DFT results

[DFT-r2SCAN] orthorhombic intermetallic ZrGa2 [Cmmm]: shear modulus = 70.7 GPa, Young modulus = 174 GPa, Poisson ratio = 0.23, mass density = 7.21 g cm⁻³, inverse volume compressibility = 109 GPa, universal elastic anisotropy index = 0.11
[DFT-r2SCAN] orthorhombic Y4GaSi3 (yttrium gallium silicide) [Pmm2]: shear modulus = 64.6 GPa, Young modulus = 156 GPa, Poisson ratio = 0.20, mass density = 4.75 g cm⁻³, inverse volume compressibility = 87.5 GPa, universal elastic anisotropy index = 0.31
[DFT-r2SCAN] triclinic BaLaZnNbO6 [P1]: shear modulus = 60.0 GPa, Young modulus = 158 GPa, Poisson ratio = 0.32, mass density = 6.65 g cm⁻³, inverse volume compressibility = 144 GPa, universal elastic anisotropy index = 0.62
[DFT-r2SCAN] tetragonal Sc2CoZnC (scandium cobalt zinc carbide) [P4/mmm]: shear modulus = 75.4 GPa, Young modulus = 187 GPa, Poisson ratio = 0.24, mass density = 4.99 g cm⁻³, inverse volume compressibility = 119 GPa, universal elastic anisotropy index = 0.86
[r2SCAN+U] triclinic FeGeF6 [P-1]: shear modulus = 18.8 GPa, Young modulus = 47.1 GPa, Poisson ratio = 0.25, mass density = 4.12 g cm⁻³, inverse volume compressibility = 26.9 GPa, universal elastic anisotropy index = 8.3
[DFT-r2SCAN] tetragonal intermetallic Hf2Pt3Au [P4mm]: shear modulus = 75.1 GPa, Young modulus = 200 GPa, Poisson ratio = 0.33, mass density = 18.1 g cm⁻³, inverse volume compressibility = 200 GPa, universal elastic anisotropy index = 0.89
[DFT-r2SCAN] trigonal SrCd2P2 (strontium cadmium phosphide) [P-3m1]: shear modulus = 37.2 GPa, Young modulus = 92.2 GPa, Poisson ratio = 0.24, mass density = 5.18 g cm⁻³, inverse volume compressibility = 58.9 GPa, universal elastic anisotropy index = 0.09
[DFT-r2SCAN] hexagonal Nb2FeSi3 (niobium iron silicide) [P63/mmc]: shear modulus = 144 GPa, Young modulus = 357 GPa, Poisson ratio = 0.24, mass density = 6.87 g cm⁻³, inverse volume compressibility = 229 GPa, universal elastic anisotropy index = 0.11
[DFT-r2SCAN] tetragonal intermetallic Co4Al [I4/m]: shear modulus = 70.8 GPa, Young modulus = 188 GPa, Poisson ratio = 0.33, mass density = 7.69 g cm⁻³, inverse volume compressibility = 183 GPa, universal elastic anisotropy index = 5.3
[DFT-r2SCAN] half-Heusler TaRhSn: shear modulus = 76.4 GPa, Young modulus = 201 GPa, Poisson ratio = 0.31, mass density = 11.5 g cm⁻³, inverse volume compressibility = 181 GPa, universal elastic anisotropy index = 0.03
[DFT-r2SCAN] triclinic intermetallic PdAu3Zn [P-1]: shear modulus = 20.2 GPa, Young modulus = 58.0 GPa, Poisson ratio = 0.44, mass density = 15.6 g cm⁻³, inverse volume compressibility = 151 GPa, universal elastic anisotropy index = 4.5
[DFT-r2SCAN] trigonal intermetallic ZrPd3In2 [P-3m1]: shear modulus = 34.4 GPa, Young modulus = 95.5 GPa, Poisson ratio = 0.39, mass density = 10 g cm⁻³, inverse volume compressibility = 143 GPa, universal elastic anisotropy index = 2.4